Computed values

When RuTl2LiCl6 (P-3m1) is calculated with r²SCAN+rVV10, the size of the Cl NMR quadrupolar coupling C_Q is 26.6 MHz and the highest-frequency Cl NQR line is 13.4 MHz. We ran r²SCAN on NbVRh2 (P4/mmm) and found that its plasma frequency is 4.62 eV, its Fermi velocity v_F (rms) is 4.64 ×10⁵ m/s, its product of electrical resistivity ρ and carrier mean free path λ is 12.1 ×10⁻¹⁶ Ω m², its minimum plasma energy ħω_p is 3.20 eV, its largest intraband plasma frequency is 5.19 eV and its ρλ product along the best axis is 9.74 ×10⁻¹⁶ Ω m². When HfZr3Bi2 (Cmmm) is calculated with r²SCAN, the real part of the dielectric function at 633 nm is -0.41 and the imaginary part of the dielectric function at 633 nm is 20. When tin-119 Mössbauer spectra of Sn3Pt12Ti (P4/mmm) is calculated with r²SCAN, the mean IS (vs. CaSnO3 or SnO2) is 1.40 mm/s.